Computed values

BiSb3Te6 (space group R3m) by DFT-r2SCAN => r2SCAN λ_ep at 0.05 e⁻/atom doping 0.81, r2SCAN logarithmically averaged phonon energy ħω_log with 0.05 added electrons per atom 7.5 meV, anisotropic T_c at a doping of 0.05 electrons per atom (r2SCAN) 4.2 K, superconducting critical temperature T_c with 0.05 added electrons per atom in r2SCAN 4.1 K
BeCd4Se5 (space group I-4, #82) by DFT-r2SCAN => r2SCAN λ_ep at 0.05 e⁻/atom doping 0.283, r2SCAN logarithmically averaged phonon energy ħω_log with 0.05 added electrons per atom 10.3 meV, anisotropic T_c at a doping of 0.05 electrons per atom (r2SCAN) 0.0 K, superconducting critical temperature T_c with 0.05 added electrons per atom in r2SCAN 0.0 K
ordered Ba0.5Sr0.5Dy2O4 (space group Pmc21, #26) by DFT-r2SCAN => r2SCAN λ_ep at 0.05 e⁻/atom doping 0.358, r2SCAN logarithmically averaged phonon energy ħω_log with 0.05 added electrons per atom 24.4 meV, anisotropic T_c at a doping of 0.05 electrons per atom (r2SCAN) 0.5 K, superconducting critical temperature T_c with 0.05 added electrons per atom in r2SCAN 0.5 K
ThTl4Se4 (space group C2/m, #12) by DFT-r2SCAN => r2SCAN λ_ep at 0.05 e⁻/atom doping 0.48, r2SCAN logarithmically averaged phonon energy ħω_log with 0.05 added electrons per atom 5.1 meV, anisotropic T_c at a doping of 0.05 electrons per atom (r2SCAN) 0.6 K, superconducting critical temperature T_c with 0.05 added electrons per atom in r2SCAN 0.5 K
Au2ZnO4 (space group I41/amd, #141) by DFT-r2SCAN => r2SCAN λ_ep at 0.05 e⁻/atom doping 0.321, r2SCAN logarithmically averaged phonon energy ħω_log with 0.05 added electrons per atom 19.5 meV, anisotropic T_c at a doping of 0.05 electrons per atom (r2SCAN) 0.2 K, superconducting critical temperature T_c with 0.05 added electrons per atom in r2SCAN 0.1 K
BiSbTe (space group Pnma) by DFT-r2SCAN => r2SCAN λ_ep at 0.05 e⁻/atom doping 0.462, r2SCAN logarithmically averaged phonon energy ħω_log with 0.05 added electrons per atom 6.4 meV, anisotropic T_c at a doping of 0.05 electrons per atom (r2SCAN) 0.7 K, superconducting critical temperature T_c with 0.05 added electrons per atom in r2SCAN 0.6 K
calcium difluoride (CaF2) (space group Pnma, #62) by DFT-r2SCAN => r2SCAN λ_ep at 0.05 e⁻/atom doping 0.55, r2SCAN logarithmically averaged phonon energy ħω_log with 0.05 added electrons per atom 15.7 meV, anisotropic T_c at a doping of 0.05 electrons per atom (r2SCAN) 3.0 K, superconducting critical temperature T_c with 0.05 added electrons per atom in r2SCAN 2.8 K
InSiTe3 (space group P-31m) by DFT-r2SCAN => r2SCAN λ_ep at 0.05 e⁻/atom doping 0.27, r2SCAN logarithmically averaged phonon energy ħω_log with 0.05 added electrons per atom 9.8 meV, anisotropic T_c at a doping of 0.05 electrons per atom (r2SCAN) 0.0 K, superconducting critical temperature T_c with 0.05 added electrons per atom in r2SCAN 0.0 K
BiS2 (space group C2/m) by DFT-r2SCAN => r2SCAN λ_ep at 0.05 e⁻/atom doping 0.93, r2SCAN logarithmically averaged phonon energy ħω_log with 0.05 added electrons per atom 10.3 meV, anisotropic T_c at a doping of 0.05 electrons per atom (r2SCAN) 7.7 K, superconducting critical temperature T_c with 0.05 added electrons per atom in r2SCAN 7.1 K
Si2Se (space group Cmcm) by DFT-r2SCAN => r2SCAN λ_ep at 0.05 e⁻/atom doping 0.39, r2SCAN logarithmically averaged phonon energy ħω_log with 0.05 added electrons per atom 17.6 meV, anisotropic T_c at a doping of 0.05 electrons per atom (r2SCAN) 0.6 K, superconducting critical temperature T_c with 0.05 added electrons per atom in r2SCAN 0.6 K
Al2GeS (space group I-42d, #122) by DFT-r2SCAN => r2SCAN λ_ep at 0.05 e⁻/atom doping 0.29, r2SCAN logarithmically averaged phonon energy ħω_log with 0.05 added electrons per atom 19.4 meV, anisotropic T_c at a doping of 0.05 electrons per atom (r2SCAN) 0.0 K, superconducting critical temperature T_c with 0.05 added electrons per atom in r2SCAN 0.0 K
spinel ZnGa2O4 (space group Fd-3m) by DFT-r2SCAN => r2SCAN λ_ep at 0.05 e⁻/atom doping 0.174, r2SCAN logarithmically averaged phonon energy ħω_log with 0.05 added electrons per atom 49.0 meV, anisotropic T_c at a doping of 0.05 electrons per atom (r2SCAN) 0.0 K, superconducting critical temperature T_c with 0.05 added electrons per atom in r2SCAN 0.0 K
Ta2Ba2O7 (space group Cmcm, #63) by DFT-r2SCAN => r2SCAN λ_ep at 0.05 e⁻/atom doping 0.337, r2SCAN logarithmically averaged phonon energy ħω_log with 0.05 added electrons per atom 24.3 meV, anisotropic T_c at a doping of 0.05 electrons per atom (r2SCAN) 0.7 K, superconducting critical temperature T_c with 0.05 added electrons per atom in r2SCAN 0.3 K
SnHfSe3 (space group Pnma, #62) by DFT-r2SCAN => r2SCAN λ_ep at 0.05 e⁻/atom doping 0.317, r2SCAN logarithmically averaged phonon energy ħω_log with 0.05 added electrons per atom 9.0 meV, anisotropic T_c at a doping of 0.05 electrons per atom (r2SCAN) 0.2 K, superconducting critical temperature T_c with 0.05 added electrons per atom in r2SCAN 0.0 K